When Ca3SeSi2C [Cmmm] is calculated with HSE (remark: doubtful: the cell and its end members may not have kept one structure), the E_mix (ref. Ca3SeC3 and Ca3SeSi3, both Cmmm) is 25.73 meV atom⁻¹.